We ran rev-vdW-DF2 on SnVMoSe6 [P3m1] (remark: doubtful) and found that its mean density of states in a window of roughly ±0.2 eV centred on EF is 0.376 states/eV per atom and its spin polarisation of the electronic states near the Fermi level is 44.89 %.
When Ni2GeSi [P21] ((001) in-plane biaxial strain of +1%) is calculated with PBEsol, the mean density of states in a window of roughly ±0.2 eV centred on EF is 0.367 states/eV per atom, the ΔE vs. the undeformed cell is 1.128 meV/atom and the average in-plane stress (tensile positive) is 1.596 GPa.
When B2 CoAl [Pm-3m] is calculated with LDA, the mean density of states in a window of roughly ±0.2 eV centred on EF is 0.408 states/eV per atom and the avg. Fermi velocity vF is 3.339 10⁵ m/s.
We ran LDA on a two-dimensional crystal of MoReS4 and found that its mean density of states in a window of roughly ±0.2 eV centred on EF is 0.495 states/eV per atom.
When FeRe2CSn [P4/mmm] is calculated with revTPSS (remark: not the ground state), the mean density of states in a window of roughly ±0.2 eV centred on EF is 0.698 states/eV per atom, the spin polarisation of the electronic states near the Fermi level is -22.88 % and the maximum local spin moment is 1.424 μ_B.
When MoGaAs [I4mm] is calculated with PW91, the mean density of states in a window of roughly ±0.2 eV centred on EF is 0.217 states/eV per atom and the avg. Fermi velocity vF is 3.576 10⁵ m/s.
We ran WC on WNbC [P3m1] (on the lattice of TaNbC) and found that its mean density of states in a window of roughly ±0.2 eV centred on EF is 0.394 states/eV per atom and its avg. Fermi velocity vF is 6.058 10⁵ m/s.
When Ta2WN3 [P-62m] is calculated with LDA, the mean density of states in a window of roughly ±0.2 eV centred on EF is 0.490 states/eV per atom.